According to DFT (PBEsol), RbAu4In2 in I4/mcm has a near-Fermi-level density of states (DOS, window half-width ≈ 0.4 eV) of 0.362 states/eV per atom.
At the DFT-LDA level, CrVAs2Cl2 in P-6m2 (uniaxial strain ∥ [11-20]: +1%, transverse dimensions constant) (remark: doubtful) shows a near-Fermi-level density of states (DOS, window half-width ≈ 0.4 eV) of 0.597 states/eV per atom and a highest spin moment of any atom of 0.755 μB.
According to DFT (PBEsol), Ru2Ir5Co5 in P3m1 (-2.25% biaxial strain in the (0001) plane) (remark: doubtful) has a near-Fermi-level density of states (DOS, window half-width ≈ 0.4 eV) of 1.163 states/eV per atom, a highest spin moment of any atom of 1.594 μB and an elastic strain energy of 28.24 meV per atom.
At the rev-vdW-DF2 level, WMoP2I2 in Pmc21 (under an applied pressure of 2 GPa) shows a near-Fermi-level density of states (DOS, window half-width ≈ 0.4 eV) of 0.583 states/eV per atom.
According to LDA (VWN), Mo2CuNiAl8 in P4/mmm has a near-Fermi-level density of states (DOS, window half-width ≈ 0.4 eV) of 0.193 states/eV per atom.
At the DFT (PBEsol) level, Ti3TaSi8 in Cm shows a near-Fermi-level density of states (DOS, window half-width ≈ 0.4 eV) of 0.339 states/eV per atom.
At the DFT (r2SCAN) level, Ti5Ge3 in P63/mcm (uniaxial strain ∥ [1-100]: -3%, transverse dimensions constant) shows a near-Fermi-level density of states (DOS, window half-width ≈ 0.4 eV) of 0.640 states/eV per atom.
According to DFT (PBEsol), Pd7Se2 in P21/c (-3.6% biaxial strain in the (010) plane, other dimensions held) has a near-Fermi-level density of states (DOS, window half-width ≈ 0.4 eV) of 0.509 states/eV per atom, an elastic strain energy of 48.67 meV per atom and an average in-plane stress (tensile positive) of -15.63 GPa.
According to optB88-vdW, CoPt2Ni3Si6 in P4mm has a near-Fermi-level density of states (DOS, window half-width ≈ 0.4 eV) of 0.317 states/eV per atom.
According to r2SCAN+SOC, TaCuAl in Amm2 has a near-Fermi-level density of states (DOS, window half-width ≈ 0.4 eV) of 0.525 states/eV per atom.
At the DFT (PBEsol) level, Fe2PtNi9 in Cmmm (+1.6% uniaxial strain along [100], other dimensions held) shows a near-Fermi-level density of states (DOS, window half-width ≈ 0.4 eV) of 1.105 states/eV per atom, a degree of spin polarisation around E_F of -51.58 %, a highest spin moment of any atom of 2.838 μB, an elastic strain energy of 2.914 meV per atom and a longitudinal stress in uniaxial tension (+) or compression (−) of 5.636 GPa.
At the DFT (PBE) level, Sr3Ru2SnO9 in P4/mmm (-2% biaxial strain in the (110) plane) (remark: doubtful) shows a near-Fermi-level density of states (DOS, window half-width ≈ 0.4 eV) of 0.308 states/eV per atom.
According to DFT (PBE), MoSiO4 in Cmmm has a near-Fermi-level density of states (DOS, window half-width ≈ 0.4 eV) of 0.263 states/eV per atom and a highest spin moment of any atom of 0.776 μB.
According to DFT (PBE), Bi2Se in P-3m1 ((10-10) biaxial strain, ε = +1%) (remark: doubtful) has a near-Fermi-level density of states (DOS, window half-width ≈ 0.4 eV) of 0.466 states/eV per atom and an elastic strain energy of 0.801 meV per atom.
According to DFT (r2SCAN), Ag5CuSn2 in Pm (+2% uniaxial strain along [010]) has a near-Fermi-level density of states (DOS, window half-width ≈ 0.4 eV) of 0.263 states/eV per atom and a longitudinal stress in uniaxial tension (+) or compression (−) of 1.346 GPa.
According to rev-vdW-DF2, MoReTe4 in C2/m ([010] axis strained uniaxially by -2.4%) has a near-Fermi-level density of states (DOS, window half-width ≈ 0.4 eV) of 0.376 states/eV per atom and a longitudinal stress in uniaxial tension (+) or compression (−) of -1.624 GPa.
At the PBE+D3(BJ) level, WTi2NbS8 in P-6m2 (remark: doubtful: the average over energy may be far from the value at the Fermi level itself, and can even change the other way) shows a near-Fermi-level density of states (DOS, window half-width ≈ 0.4 eV) of 0.390 states/eV per atom.
At the DFT (PBE) level, W3MoGe3Si5 in P4mm ((001) biaxial strain, ε = +2.4%) shows a near-Fermi-level density of states (DOS, window half-width ≈ 0.4 eV) of 0.156 states/eV per atom.
According to revPBE, Si8C7Ge in P3m1 has a near-Fermi-level density of states (DOS, window half-width ≈ 0.4 eV) of 0.106 states/eV per atom.
At the DFT (PBEsol) level, Hf2Ta3NbC6 in Pm ((001) biaxial strain, ε = -1%) shows a near-Fermi-level density of states (DOS, window half-width ≈ 0.4 eV) of 0.282 states/eV per atom, an elastic strain energy of 4.524 meV per atom and an average in-plane stress (tensile positive) of -6.385 GPa.
At the DFT (PBE) level, Fe8Co5Pd3 in Cmm2 ((001) biaxial strain, ε = +1.5%) shows a near-Fermi-level density of states (DOS, window half-width ≈ 0.4 eV) of 0.845 states/eV per atom, a degree of spin polarisation around E_F of -64.22 %, a highest spin moment of any atom of 2.899 μB, an elastic strain energy of 4.454 meV per atom and an average in-plane stress (tensile positive) of 3.821 GPa.
According to DFT (PBEsol), MoSeO4 in P2/m (at 2.5 GPa) has a near-Fermi-level density of states (DOS, window half-width ≈ 0.4 eV) of 0.401 states/eV per atom and a highest spin moment of any atom of 0.955 μB.
According to DFT (PBEsol), Ni7AuIn4 in P-6m2 (at 12 GPa) has a near-Fermi-level density of states (DOS, window half-width ≈ 0.4 eV) of 0.614 states/eV per atom.
At the DFT (PBEsol) level, Fe6CuSn4 in R-3m (at 5 GPa) shows a near-Fermi-level density of states (DOS, window half-width ≈ 0.4 eV) of 0.658 states/eV per atom, a degree of spin polarisation around E_F of -29.50 % and a highest spin moment of any atom of 2.079 μB.